Simulation summary

Calculations on an isolated pair of neutral Ba and Pb atoms (lowest electronic state found, head-on collision, by centre-of-mass energy) with scalar-relativistic PBE0 (remark: not checked against measurements; lacks spin-orbit coupling, which matters here) yield a distance of closest approach (at 1 eV) of 2.412 Å, a distance of closest approach (at 3 eV) of 2.233 Å, a distance of closest approach (at 10 eV) of 1.964 Å, a distance of closest approach (at 30 eV) of 1.673 Å and a distance of closest approach (at 100 eV) of 1.339 Å.

With PBEsol on r²SCAN+rVV10 geometries, we obtain for the anatase polymorph of TiO2 with 1 O-site vacancy and substitution of 2 Ti by In per 8 formula units (relaxed to zero stress, lowest-energy configuration sampled, SG P1, axes as in ideal anatase, a ≤ b) (remark: this method missed its lab check; the anatase cell is probably only metastable; the anatase cell is partly reconstructed) an optical permittivity along a of 5.77, an optical permittivity along b of 5.52 and an optical permittivity along c of 5.63.

Calculations on a Zn atom (bonded to 4 O and 1 H; to 5 O without the defect; 1.82 Å from the defect) at an O vacancy holding one H (charge +1; as H on metal; the missing O was bonded to 1 In and 3 Zn; nearest metals Zn at 1.9 Å, Zn at 2.0 Å, Zn at 2.2 Å, In at 2.4 Å and Zn at 3.0 Å) in amorphous In-Zn oxide (In:Zn = 1:1) with LAK on r²SCAN geometries (remark: such values missed their lab check; a learned potential made the glass) yield a quadrupole coupling C_Q of ⁶⁷Zn of 12.3 MHz.

With r²SCAN on r²SCAN+rVV10 geometries, we obtain for a surface Co atom (bonded to 7 Si, and to O of the adsorbate; 0.5 Å below the adsorbate-free surface's top heavy atom) beside intact adsorbed OH on bare CoSi2(111) slab whose topmost trilayer is Si–Co–Si (surface coverage 0.91 nm⁻²) a Bader charge of Co (ground state) of -0.71 e and a Bader charge of Co (with the core hole, counting its charge) of -0.48 e.

With scalar-relativistic r²SCAN, we obtain for a neutral Ca atom interacting with a neutral V atom in vacuum (calcium projectile, vanadium target at rest, energies in the laboratory system, classical scattering by the repulsive branch of the lowest state identified) (remark: not checked against measurements) a nuclear stopping cross section (at 179 eV) of 285 eV Å², a nuclear stopping cross section (at 536 eV) of 497 eV Å², a nuclear stopping cross section (at 1787 eV) of 850 eV Å² and a nuclear stopping cross section (at 5360 eV) of 1190 eV Å².

With transition-state theory on ωB97M-V//PBE0-D3(BJ), we obtain for the gas-phase reaction BEt3 + H2S → BEt2(SH) + C2H6 (remark: not checked against measurements; the barrier from the reactants' complex may be much higher) a log10 of the rate per molecule in s⁻¹ under 100 Pa of the co-reactant (200 °C) of -7.8, a log10 of the rate per molecule in s⁻¹ under 100 Pa of the co-reactant (300 °C) of -6.1 and a log10 of the rate per molecule in s⁻¹ under 100 Pa of the co-reactant (400 °C) of -4.8.

With DD-PBE0 on HSE06 geometries, we obtain for a vacancy of O next to a vacancy of O in HfSiO4 (I41/amd) (charge -3, spin 1/2, about C1 symmetry, nucleus: Si with 4 O at 1.59 to 1.64 Å, 3.21 Å from the atom with the most spin) (remark: the isotropic part lacks core polarization) an isotropic ²⁹Si hyperfine coupling a of -21.0 MHz and an axial ²⁹Si hyperfine coupling b (A∥ = a + 2b) of -1.29 MHz.

Calculations on a C atom (in C2H6HfO2; bonded to 3 H and O; 3.2 Å above the adsorbate-free surface's top heavy atom) of the adsorbed product of the step O-H* + O-Hf(OMe)3* → (O)2Hf(OMe)2* + MeOH (earlier: Hf(OMe)4 monomer binds at O-H and loses OMe as MeOH) on amorphous SiO2 surface with OH at an areal density of 4.1 nm⁻² (surface coverage 0.69 nm⁻²) with r²SCAN on r²SCAN+rVV10 geometries (remark: one small patch, and a learned potential made the glass; the surface is metastable, as it has a lower form; the product may have lower forms) yield a Bader charge of C (ground state) of 0.56 e, a Bader charge of C (with the core hole, counting its charge) of -0.51 e and an adsorbate's gain of Bader electrons with the core hole (which overstates the charge transfer) of 0.13.